rock-salt lutetium monobismuthide was studied in HSE06 with spin-orbit coupling, where its band gap by HSE06 with spin-orbit coupling equals 0.00 eV and its inversion energy by HSE06 (negative if inverted) equals -0.15 eV.